With r2SCAN+rVV10, we obtain for rhombohedral RbTmS₂(101̄4) deposited on orthorhombic As₂SO₆(001) a work of separation per unit area of 0.367 J m⁻², a closest atomic contact across the interface of 2.45 Å and an interface dipole Δ of -0.207 eV.
With r2SCAN+rVV10, we obtain for cubic SrSe(100) deposited on cubic CaTe(100) a work of separation per unit area of 0.960 J m⁻², a closest atomic contact across the interface of 3.03 Å and an interface dipole Δ of -0.887 eV.
With r2SCAN+rVV10, we obtain for P63/mcm Ti5Si3(10-10) on Pm-3m BaZrO3(110) (remark: this method failed a lab check: work of separation) a work of separation per unit area of 2.49 J m⁻².
Calculations on cubic InAs(111)A deposited on hexagonal MoSe₂(0001) with r2SCAN+rVV10 yield a work of separation per unit area of 0.353 J m⁻², a closest atomic contact across the interface of 3.32 Å and an interface dipole Δ of -0.0824 eV.
With r2SCAN+rVV10, we obtain for P-1 In4Sn3O12(001) on P63/mmc MoTe2(0001), fit 2 a work of separation per unit area of 0.501 J m⁻², a closest atomic contact across the interface of 2.88 Å and an interface dipole Δ of 0.774 eV.
Calculations on rhombohedral LiPb(112̄0) deposited on hexagonal BaAg₅(112̄1) with r2SCAN+rVV10 yield a work of separation per unit area of 1.20 J m⁻², a closest atomic contact across the interface of 2.68 Å and a contact potential difference V_CPD of 0.544 eV.
Calculations on monoclinic TaSb₂(001) deposited on fcc Au(111) with r2SCAN+rVV10 yield a work of separation per unit area of 2.56 J m⁻², a closest atomic contact across the interface of 2.68 Å and a contact potential difference V_CPD of -1.44 eV.
With r2SCAN+rVV10, we obtain for bcc Ta(110) deposited on rhombohedral AgScO₂(112̄0), lattice match 4 (remark: this method failed a lab check: work of separation) a work of separation per unit area of 3.06 J m⁻².
Calculations on trigonal Sc₂C(011̄1) deposited on tetragonal BaS₃(100) with r2SCAN+rVV10 (remark: this method failed a lab check: work of separation) yield a work of separation per unit area of 2.99 J m⁻².
With r2SCAN+rVV10, we obtain for cubic CaTe(100) deposited on sodalite-type Ca₄Al₆O₁₃(100) a work of separation per unit area of 0.998 J m⁻², a closest atomic contact across the interface of 2.19 Å and an interface dipole Δ of 2.39 eV.
Calculations on Fd-3m HfW2(111) on R-3m KNdTe2(0001) with r2SCAN+rVV10 (remark: this method failed a lab check: work of separation) yield a work of separation per unit area of 0.405 J m⁻².
Calculations on fcc Pt(100) deposited on oP₁₀-CrB₄(101) with r2SCAN+rVV10 yield a work of separation per unit area of 4.49 J m⁻², a closest atomic contact across the interface of 2.08 Å and a contact potential difference V_CPD of 0.511 eV.
With r2SCAN+rVV10, we obtain for Cr(110) deposited on scheelite-structured CaWO₄(001) (remark: this method failed a lab check: a work of adhesion's change between two substrates) an interface separation energy of 1.54 J m⁻², an interfacial work of adhesion (bounded above by 2γ of the metal) of 1.54 J m⁻² and a contact angle of 121 degrees.
With r2SCAN+rVV10, we obtain for bcc V(100) deposited on tetragonal Hf₃Te₂(001) a work of separation per unit area of 1.49 J m⁻², a closest atomic contact across the interface of 2.62 Å and a contact potential difference V_CPD of -0.0655 eV.
Calculations on delafossite PtCoO₂(112̄0) deposited on cubic TaN(100), lattice match 2 with r2SCAN+rVV10 yield a work of separation per unit area of 3.06 J m⁻², a closest atomic contact across the interface of 2.04 Å and a contact potential difference V_CPD of 1.65 eV.
With r2SCAN+rVV10, we obtain for tetragonal Sn(101) deposited on hcp Tl(101̄0) a work of separation per unit area of 0.934 J m⁻², a closest atomic contact across the interface of 2.98 Å and a contact potential difference V_CPD of 0.512 eV.
Calculations on tetragonal SnO₂(100) deposited on rhombohedral FeBO₃(101̄1) with r2SCAN+rVV10 yield a work of separation per unit area of 1.33 J m⁻², a closest atomic contact across the interface of 1.43 Å and an interface dipole Δ of 0.522 eV.
Calculations on cubic ZnSe(111)A deposited on α-SrUO₄(011̄2) with r2SCAN+rVV10 yield a work of separation per unit area of 0.938 J m⁻², a closest atomic contact across the interface of 2.01 Å and an interface dipole Δ of 0.763 eV.
Calculations on tetragonal BaSrTi₂O₆(100) [perovskite (110)] deposited on trigonal Si₃N₄(101̄0) with r2SCAN+rVV10 yield a work of separation per unit area of 2.81 J m⁻², a closest atomic contact across the interface of 1.62 Å and an interface dipole Δ of -3.13 eV.
Calculations on orthorhombic ScGe(010) deposited on cubic ScPtSb(110), lattice match 2 with r2SCAN+rVV10 (remark: this method failed a lab check: work of separation) yield a work of separation per unit area of 1.76 J m⁻².
With r2SCAN+rVV10, we obtain for fcc Cu(111) deposited on orthorhombic CaNb₂O₄(011) (remark: this method failed a lab check: work of separation) a work of separation per unit area of 1.73 J m⁻².
Calculations on rhombohedral NaHoS₂(0001) deposited on hexagonal BeO(101̄0) with r2SCAN+rVV10 yield a work of separation per unit area of 0.393 J m⁻², a closest atomic contact across the interface of 2.30 Å and an interface dipole Δ of -0.398 eV.
Calculations on P4/mmm BaNb4O6(001) on Fm-3m TiC(100) with r2SCAN+rVV10 yield a work of separation per unit area of 2.86 J m⁻², a closest atomic contact across the interface of 2.13 Å and a contact potential difference V_CPD of -1.10 eV.
Calculations on hexagonal Pr(0001) deposited on cubic MgAl₂O₄(111) with r2SCAN+rVV10 (remark: this method failed a lab check: work of separation) yield a work of separation per unit area of 2.77 J m⁻².
With r2SCAN+rVV10, we obtain for fcc Cu(111) deposited on orthorhombic KAuO₂(011) (remark: this method failed a lab check: work of separation) a work of separation per unit area of 1.03 J m⁻².
Calculations on hexagonal HfB₂(101̄1) deposited on rhombohedral Ga₂O₃(0001) with r2SCAN+rVV10 (remark: this method failed a lab check: work of separation) yield a work of separation per unit area of 2.00 J m⁻².
Calculations on rhombohedral BaTiO₃(112̄0) deposited on cubic Li₃Sb(110) with r2SCAN+rVV10 yield a work of separation per unit area of 1.14 J m⁻², a closest atomic contact across the interface of 1.80 Å and an interface dipole Δ of -0.678 eV.
Calculations on β-WP₂(010) deposited on orthorhombic MoP₂(010) with r2SCAN+rVV10 yield a work of separation per unit area of 3.50 J m⁻², a closest atomic contact across the interface of 2.50 Å and a contact potential difference V_CPD of 0.108 eV.
Calculations on tetragonal ZrO₂(100) deposited on monoclinic BiO₂(100) with r2SCAN+rVV10 yield a work of separation per unit area of 1.24 J m⁻², a closest atomic contact across the interface of 2.07 Å and an interface dipole Δ of 0.405 eV.
With r2SCAN+rVV10, we obtain for β-Zr₂N₂S(0001) deposited on hexagonal ZnO(101̄0) a work of separation per unit area of 1.56 J m⁻², a closest atomic contact across the interface of 2.07 Å and an interface dipole Δ of 0.227 eV.
Calculations on hexagonal Ni₃N(101̄1) deposited on hexagonal Zr₃Al₃C₅(0001) with r2SCAN+rVV10 yield a work of separation per unit area of 4.12 J m⁻², a closest atomic contact across the interface of 2.01 Å and a contact potential difference V_CPD of 1.68 eV.
With r2SCAN+rVV10, we obtain for bilayer NbFeTe₃ (remark: this method failed a lab check: work of separation) a separation energy per unit area of 0.338 J m⁻².